First-principles data

Calculations on the (100) surface of Pt8Al (space group I4/mmm) (4.1 Å film) with DFT (LDA) yield a DOS within ~0.2 eV of E$_{F}$ of 1.979 states/eV per atom.
Calculations on the (110) surface of magnesium lanthanum germanide (Mg$_{3}$La$_{4}$Ge) (space group P4/mmm, No. 123) (film thickness 5.6 Å) with HSE12s yield a DOS within ~0.2 eV of E$_{F}$ of 0.942 states/eV per atom.
Calculations on CaMg2Cu2 (space group C2/m) with DFT-PBEsol yield a DOS within ~0.2 eV of E$_{F}$ of 0.449 states/eV per atom, a Voigt–Reuss–Hill shear modulus of 22.13 GPa, an isotropic Young's modulus in the Voigt–Reuss–Hill (VRH) scheme of 57.36 GPa, a ν$_{VRH}$ of 0.296, a v$_{L}$ (polycrystal) of 4.712 km/s and a polycrystalline transverse sound velocity of 2.537 km/s.
With SG4, we obtain for a (100)-oriented slab of strontium palladium silicide (SrPd$_{4}$Si$_{4}$) (thickness t ≈ 8 Å (ordered-cell indices), Ni substitution at the outermost Pd sites) a DOS within ~0.2 eV of E$_{F}$ of 0.333 states/eV per atom.